Calculated properties

With DFT-PBEsol, we obtain for Na2HPS4 (Cm) a mean electronic relative permittivity of 3.849 and a long-wavelength refractive index (mean over directions) of 1.962. Calculations on CsKH2O2 (P1) with DFT-r2SCAN yield a mean electronic relative permittivity of 2.530 and a long-wavelength refractive index (mean over directions) of 1.590. With DFT (LDA), we obtain for MgH4O2Br2 (C2/m) a mean electronic relative permittivity of 2.682 and a long-wavelength refractive index (mean over directions) of 1.638. Calculations on Sn3Ge3N8 (R-3m) with DFT-PBEsol (remark: doubtful) yield a mean electronic relative permittivity of 7.968, a mean lattice thermal conductivity at 300 K of 30.10 W/(m K), a lattice thermal conductivity across the c axis at 300 K of 27.56 W/(m K), a lattice thermal conductivity along the c axis at 300 K of 35.17 W/(m K), a mean lattice thermal conductivity at 300 K with a single isotope of each element of 31.53 W/(m K) and a long-wavelength refractive index (mean over directions) of 2.823.